1. monazite-type strontium selenate, vacant O site, site 4e at 0.41 0.22 0.12: DD-RSH-CAM (remark: further charges may be stable) (2+/0) defect level above the top of the valence band 3.28 eV, (2+/0) defect level below the bottom of the conduction band 5.36 eV
2. orthorhombic GePtSe (space group No. 29), Sb substitutional on Se, in the growth that favours it most: r2SCAN with HSE06 band edges formation energy in the 0 charge state with the Fermi level at the valence band maximum 1.18 eV, formation energy in the -1 charge state with the Fermi level at the valence band maximum 1.30 eV
3. SrAg0.5Cu0.5SF (space group No. 129), statistically disordered mixed crystal: r²SCAN (remark: The cell didn't keep the structure that is given, since its atoms moved up to 1.3 Å from their sites and the atoms of one kind of site moved 0.43 Å together, so its values are those of a distorted form) formation energy -2.28 eV/atom
4. diamond-cubic carbon, Cr interstitial migration, q = 0: HSE (remark: At the highest saddle the closed shell isn't the lowest electronic state; In earlier runs, with structures that HSE06 relaxed itself, its barrier was 2.75 eV, so r2SCAN's may not suit this or the later methods) migration barrier in all three dimensions 3.15 eV